{"compound": "bare Cu(111) versus methylated amorphous SiO2 (a model of SiOCH), with 2.8 Si-CH3 and 1.4 OH per nm²", "system": "initial uptake of tricarbonyl(1,3-cyclohexadiene)ruthenium with no inhibitor, precursor at 10 Pa", "method": "transition-state theory on rev-vdW-DF2//r2SCAN+rVV10 (no better than guessing on published processes)", "remark": "this method missed its lab check on sticking probabilities; first steps on ideal surfaces, not a film's selectivity; one patch of a glass that a learned potential made; the limits are for a further step that takes 1 s or no time; the slab may have a lower form; this approach missed its lab check on selectivity", "log10 uptake-rate ratio, Cu(111) over SiOCH, at 150 °C (lower bound)": 12.0, "log10 uptake-rate ratio, Cu(111) over SiOCH, at 250 °C (lower bound)": 7.8, "log10 uptake-rate ratio, Cu(111) over SiOCH, at 350 °C (lower bound)": 4.9, "upper limit of log10 of the uptake rate on Cu(111) over that on SiOCH at 150 °C": 17.6, "upper limit of log10 of the uptake rate on Cu(111) over that on SiOCH at 250 °C": 15.2, "upper limit of log10 of the uptake rate on Cu(111) over that on SiOCH at 350 °C": 13.3}
{"compound": "the reaction SiIN(C(CH3)(NCH3))(CH3)* → SiN(C(CH3)(NCH3))(CH3)* + I* on Ni-terminated δ-Ni2Si(100) (axes b < a < c)", "method": "harmonic transition-state theory on r2SCAN+rVV10//rev-vdW-DF2", "remark": "the same calculation in rev-vdW-DF2 missed its lab check on barriers; an adsorbate has partly split", "log10 k_fwd (s⁻¹) at 200 °C": 11.5, "log10 k_fwd (s⁻¹) at 300 °C": 11.6, "log10 k_fwd (s⁻¹) at 400 °C": 11.7}
{"compound": "amorphous In-Ga-Zn-O (In:Ga:Zn = 4:2:3)", "system": "In atom (with a share of the trapped electrons; neighbours O at 2.24, 2.24, 2.26 and 2.32 Å; nearest metal Zn at 2.72 Å; 2.08 Å from the defect) at an O vacancy (charge 0; the missing O was bonded to 3 In and 1 Zn; nearest metals Zn at 1.8 Å, In at 2.1 Å, In at 2.6 Å, In at 2.7 Å and Ga at 3.1 Å)", "method": "LAK ΔSCF on r2SCAN geometries", "remark": "not checked against measurements; a learned potential made the glass", "In 3d binding energy relative to the average for indium in the defect-free film [eV]": -0.37}
{"compound": "perovskite (SrTiO3)_4 containing 1 Sr-site La and 1 Ti-site Al", "system": "minimum-energy arrangement among those tried, (001) film, biaxial in-plane strain = -2%, P2, pseudocubic coordinates with a ≤ b, monodomain, strain clamped, T = 0 K", "method": "DFT-PBEsol", "remark": "the same calculation in r2SCAN+rVV10 missed its lab check; for one orientation of the dopants; r2SCAN+rVV10 missed a lab check of how strain shifts anatase's soft mode; omits the quantum motion that keeps real SrTiO3 non-polar", "out-of-plane induced polarization at 1 MV/cm (softer sense) [μC cm⁻²]": 7.61, "stored energy density at an out-of-plane field of 1 MV/cm in the softer direction [J/cm³]": 3.66}
{"compound": "H-passivated Si0.5Ge0.5(100)-2×1 surface with one H atom per dimer atom", "system": "band of the umbrella of CH3 bonded to Si (3 modes per cell) at the reacting site after the step Si-H* + SiMe3(NMe2) → Si-SiMe3* + HNMe2, cell area 1.2 nm²", "method": "r2SCAN+rVV10", "remark": "one random arrangement of the alloy; the product may have lower forms", "intensity-weighted mean harmonic frequency [cm⁻¹]": 1257, "harmonic frequency ω of the deuterated analog (D for H) [cm⁻¹]": 994}
{"compound": "diamond (C)", "system": "interstitial Ag diffusion, path: the lowest for long-range travel, charge +1", "method": "DFT-HSE06", "remark": "the same calculation in r2SCAN missed its lab check", "minimum eigenvalue of ΔP_ij = P_ij(saddle) − ⟨P_ij(ground state)⟩, averaged over orientations, P being the elastic dipole tensor (positive for expansion) [eV]": -28.4, "intermediate principal component of the activation elastic dipole, saddle point minus orientation-averaged ground state (positive if it expands the crystal) [eV]": -12.6, "highest principal value of the activation elastic dipole tensor (saddle point minus orientation-averaged ground state, positive for expansion) [eV]": 36.7}
{"compound": "CH2C* -> CHC* + H* on PtSi(011) with Si termination, in the b < a < c setting", "method": "rev-vdW-DF2", "d(C–H) at the transition state for the bond being cleaved [Å]": 1.35, "abs(ν_imag) at the TS, rigid slab [cm⁻¹]": 716, "net adsorbate charge at the transition state from Bader analysis [e]": -0.91, "ZPE correction to the forward barrier [eV]": -0.18}
{"compound": "an extra Rb atom in hydrogenated amorphous silicon nitride (SiN:H) with 20% H", "system": "charge +1, Fermi level at mid-gap, mean over cells' lowest sites", "method": "r2SCAN+rVV10 on r2SCAN geometries", "remark": "not checked against measurements; the glass is a bond-switching model; the guest binds to a flaw of the glass in some cells", "formation energy in the Rb-rich limit (bulk Rb reference) [eV]": -1.23, "E_sol (ref. free Rb atom) [eV]": -2.05}
{"compound": "clean tungsten (110) surface", "system": "reaction [C2H3O2]* + HfCp2Cl2 → Cl* + [C2H3O2]Hf(C5H5)2Cl* (HfCp2Cl2 = dichlorobis(cyclopentadienyl)hafnium) at a full inhibitor layer of acetic acid (bound by AcOH → C2H3O2* + ½ H2; 7.4 per nm²), 1.48 nm² supercell, gas pressure 10 Pa", "method": "transition-state theory on r2SCAN+rVV10", "remark": "not checked against measurements; from a constrained structure, not a true saddle; with estimated vibrations", "Arrhenius activation energy for reaction from the adsorbed state (250 °C) [eV]": 5.34, "log10 of the attempt frequency for reaction from the adsorbed state in s⁻¹ at 250 °C": 12.0, "log k (base 10, k in s⁻¹) for the surface reaction from the adsorbed state at 250 °C": -39.4, "log10 of the reaction probability at 250 °C": -52.9}
{"compound": "solid C12H32GeN4 (SMILES CC(C)[NH][Ge]([NH]C(C)C)([NH]C(C)C)[NH]C(C)C)", "system": "molecular crystal, space group C2, 1 formula unit per primitive cell, hypothetical packing copied from the Si analogue", "method": "PBE0-D4//rev-vdW-DF2", "remark": "the same calculation in rev-vdW-DF2 missed its lab check on differences between like compounds", "static-lattice sublimation energy [kJ mol⁻¹]": 118.6, "ΔH_subl at 298 K (est., static energy less 2RT) [kJ mol⁻¹]": 113.7, "ΔE_disp (D4 part of the static sublimation energy) [kJ mol⁻¹]": 114.6}
{"compound": "CH3CHCH3* → CH3CCH3* + H* on Co/Si-terminated CoSi(100)", "method": "harmonic transition-state theory on rev-vdW-DF2", "remark": "this method missed its lab check on barriers", "log10 k_fwd (s⁻¹) at 200 °C": 8.8, "log10 k_fwd (s⁻¹) at 300 °C": 9.5, "log10 k_fwd (s⁻¹) at 400 °C": 10.0, "log₁₀(k_−1/s⁻¹), reverse step, per site with θ = 1 for each reacting adsorbate, T = 300 °C": 11.5}
{"compound": "otherwise clean Si(001)-2×1", "system": "reaction SiH2* → SiH* + H* (decomposition of an adsorbed fragment; the group's H moves to a surface Si atom that is two bonds from its site) bridging the two atoms of one dimer (Si and Si), 2.36 nm² cell", "method": "HSE06-D3(BJ)//r2SCAN+rVV10", "remark": "r2SCAN+rVV10 missed its lab check on barriers; the path was followed in a higher electronic state", "activation energy barrier (E_a) [eV]": 1.21, "E_a,rev [eV]": 1.07}
{"compound": "SiO2 on Si(001)", "system": "Si dangling bond (backed by three Si, a model of the Pb1 centre) with P in place of the Si near the interface, 0.7 Å on the silicon side of interface no. 2", "method": "HISS", "remark": "one site in one model; not checked against measurements", "passivation reaction energy (negative if exothermic) exchanging atoms with black P and Si (Fermi level at mid-gap of Si) [eV]": -1.50}
{"compound": "excess Co atom in non-crystalline HfSiO4", "system": "+1 charge state, Fermi level at the middle of the gap, averaged over supercells using the most stable site in each", "method": "DFT-r2SCAN", "remark": "not checked against measurements; a learned potential made the glass", "formation energy in the Co-rich limit (bulk Co reference) [eV]": 1.10, "E_sol (ref. free Co atom) [eV]": -3.53}
{"compound": "B at the Σ5 [001] symmetric tilt grain boundary with (210) boundary plane in fcc Cu", "system": "interstitial impurity, 1.17 impurity atoms per nm²", "method": "DFT-r2SCAN", "nearest-neighbor B-Cu distance (shortest) [Å]": 2.09, "net Bader charge of the B solute atom [e]": -0.35, "change in grain boundary normal expansion with respect to the clean boundary [Å]": 0.07}
{"compound": "am-In2O3", "system": "O atom (bonded to 3 In; 3.92 Å from the defect) at interstitial H (charge -1; as a hydroxyl; nearest metals In at 2.6 Å, In at 2.6 Å, In at 2.8 Å, In at 2.9 Å and In at 3.0 Å)", "method": "LAK on r2SCAN geometries", "remark": "such values missed their lab check; a learned potential made the glass; it may ionize in a larger cell; metals trap two of the electrons, and in HSE06 such forms are almost never as stable as charge +1; includes a lasting rearrangement of the glass", "NQCC C_Q for ¹⁷O [MHz]": 4.00}